Calculations on GaN (P63mc) with Ti on 2.78% of the Ga sites (1.2×10²¹ cm⁻³) (periodic array of neutral dopants, at the undoped r2SCAN lattice, site symmetry m, no spin-orbit coupling) with HSE06 on r²SCAN geometries (remark: not checked against measurements; another form is close in energy, and other methods may prefer it) yield a centre energy of the second-lowest minority-spin Ti d band in the conduction band relative to E<sub>v</sub> of 6.28 eV, an E<sub>min</sub> − E<sub>VBM</sub> of the second-lowest minority-spin Ti d level in the conduction band of 6.21 eV, a highest energy of the second-lowest minority-spin titanium d level in the conduction band above the valence-band top of 6.39 eV, a filling of the second-lowest minority-channel Ti d resonance in the conduction band of 0.0 % and a fraction on Ti of the second-lowest minority-spin Ti d level in the conduction band of 37 %.